- (CH3)3CNH2 adsorbate on Ru(0001) predosed with 1.3 hfac per square nanometre, 1.59 nm² cell, hfac: hexafluoroacetylacetonate: rev-vdW-DF2 shortest bond from adsorbate N to surface Ru 2.20 Å, longest C-C bond length within the adsorbate 1.54 Å, C-N bond length within the adsorbate 1.50 Å